DFT-r2SCAN gives trigonal NbMoN2 (space group P-3m1) (at 10 GPa) a near-Fermi-level density of states (DOS, window half-width ≈ 0.2 eV) of 0.357 states/eV per atom.
DFT-PBE predicts that a sheet of ReSeTe has a near-Fermi-level density of states (DOS, window half-width ≈ 0.2 eV) of 0.871 states/eV per atom.
DFT-PBEsol predicts that tetragonal TiV (space group I4_1/amd) has a near-Fermi-level density of states (DOS, window half-width ≈ 0.2 eV) of 1.956 states/eV per atom.
DFT (LDA) predicts that trigonal HgBiS2 (space group P3m1) has a near-Fermi-level density of states (DOS, window half-width ≈ 0.2 eV) of 0.418 states/eV per atom and an average electron speed at the Fermi level of 4.356 10⁵ m/s.